Calculated properties

According to optB88-vdW//r2SCAN+rVV10, tricarbonyl(trimethylenemethane)ruthenium adsorbed on a full inhibitor layer of methanesulfonic acid (bound by MeSO3H + OH* → CH3SO3* + H2O; 3.4 per nm²) on amorphous SiO2 with 4.1 OH per nm² (1.45 nm² cell) (remark: not checked against measurements; one patch of a glass that a learned potential made; the slab has a lower form) has an E_ads of the molecule (negative = bound) of -0.83 eV. At the r2SCAN+rVV10 level, (dimethylamino)trimethylsilane adsorbed on bare Cu(111) (0.88 nm² cell) shows an E_ads of the molecule (negative = bound) of -0.93 eV. At the r2SCAN+rVV10 level, H2 adsorbed on O-terminated TiN(111) with 1 ML O on the sites of the next N layer and H on 1/3 of the O atoms (simulation cell cross-section 0.93 nm²) (remark: not checked against measurements) shows an E_ads of the molecule (negative = bound) of -0.08 eV. According to rev-vdW-DF2//r2SCAN+rVV10, HfCl4 adsorbed on a full inhibitor layer of benzotriazole (bound by benzotriazole + NH2* → C6H4N3* + NH3; 3.4 per nm²) on a-Si3N4 surface bearing 4.3 NH2 groups and 4.3 NH groups per nm² (simulation cell cross-section 1.16 nm²) (remark: not checked against measurements; one patch of a glass that a learned potential made; the slab has a lower form) has an E_ads of the molecule (negative = bound) of -0.51 eV. According to optB88-vdW//r2SCAN+rVV10, RuO4 adsorbed on a full inhibitor layer of 3-hexyne (bound by hexyne → C6H9* + ½ H2; 3.2 per nm²), less one molecule per cell, on clean (0001) surface of ruthenium (simulation cell cross-section 1.57 nm²) (remark: not checked against measurements) has an E_ads of the molecule (negative = bound) of -3.44 eV. At the RPBE//r2SCAN+rVV10 level, aniline adsorbed on bare NiSi(010), in the setting Pnma, whose b is the shortest axis (1.13 nm² cell) (remark: not checked against measurements; the slab has a lower form) shows an E_ads of the molecule (negative = bound) of -0.32 eV. At the optB88-vdW//r2SCAN+rVV10 level, diethyl sulfide adsorbed on a-HfO2 with an OH site density of 6.7 sites/nm² (simulation cell cross-section 1.19 nm²) (remark: not checked against measurements; one patch of a glass that a learned potential made) shows an E_ads of the molecule (negative = bound) of -1.27 eV. According to RPBE//r2SCAN+rVV10, ethanol adsorbed on clean (110) surface of tungsten (simulation cell cross-section 1.13 nm²) (remark: not checked against measurements) has an E_ads of the molecule (negative = bound) of -0.25 eV.